Within HSE12s, NbMo4N4 (I4/m) is found to have a computed electronic band gap of 0.00 eV.
Within DD-RSH-CAM, C10H6N2O4 (P-1) (under 4.5 GPa) is found to have a computed electronic band gap of 3.43 eV.
Within HSE06, Al4SnNi7 (P-3m1) is found to have a computed electronic band gap of 0.00 eV.
Within PBEsol, PdIr2Si2 (P4/mbm) (fixed Co2PdSi2 cell) is found to have a computed electronic band gap of 0.00 eV.
Within HSE06, Ca4N2Se (Cmcm) (under 20 GPa) is found to have a computed electronic band gap of 1.91 eV.
Within M06-SX, Cr3Sn2Te8 (C2/m) is found to have a computed electronic band gap of 0.00 eV.
LuNaTe2 (R-3m) was studied in r²SCAN0, where its computed electronic band gap equals 2.86 eV.
Within rev-vdW-DF2, TiMo3S6Te2 (P3m1) (-0.8% biaxial strain in the (0001) plane) is found to have a computed electronic band gap of 0.00 eV.
C4H4GaI3N2 (P-1) (under 2 GPa) was studied in HSE06+D3(BJ), where its computed electronic band gap equals 3.14 eV.
Ag2Te3 (Immm) was studied in HSE06, where its computed electronic band gap equals 0.00 eV.
Al3Cu (P6_3/mmc) was studied in r²SCAN, where its computed electronic band gap equals 0.00 eV.
FeGaO4 (I41md) was studied in HSE12s, where its computed electronic band gap equals 0.00 eV.
Within HSE06+D3(BJ), VW2S5Te (P3m1) is found to have a computed electronic band gap of 0.00 eV.
Within PBEsol, Pt2Fe5Mn (I4/mmm) is found to have a computed electronic band gap of 0.00 eV.
Within rev-vdW-DF2, YOCl (R-3m) is found to have a computed electronic band gap of 4.23 eV.
Cu8CaBaP4 (C2/m) (biaxially strained by +1.5% in the (100) plane, cell otherwise fixed) was studied in HSE06, where its computed electronic band gap equals 0.00 eV.
Pt4Co2Fe3Mn (Pmm2) (fixed MnFe3Co2Ni4 cell) was studied in HSE06, where its computed electronic band gap equals 0.00 eV.
Within HSE06, Zn2Sr2As3 (C2/m) is found to have a computed electronic band gap of 0.68 eV.
Within DD-PBE0, orthorhombic silver aluminate (+1% equibiaxial strain in (001)) is found to have a computed electronic band gap of 2.89 eV. In the lab, unstrained AgAlO2 (orthorhombic β, Pna21) shows a band gap of 2.95 eV.
Within r²SCAN+rVV10, Ca3YNP2 (Immm) (on the lattice of Ca3LaNP2) is found to have a computed electronic band gap of 1.02 eV.
Within HSE06, La3YLu2O9 (P3m1) (-1% biaxial strain in the (10-10) plane) is found to have a computed electronic band gap of 5.29 eV.
Within HSE06, Zr3O (P6_322) (+1% equibiaxial strain in (0001)) is found to have a computed electronic band gap of 0.00 eV.
MnLa2O4 (I4/mmm) was studied in PBEsol, where its computed electronic band gap equals 0.00 eV.
Sn2NbS5Se (P3m1) (uniaxial strain ε = -0.75% along [11-20]) was studied in LDA, where its computed electronic band gap equals 0.00 eV.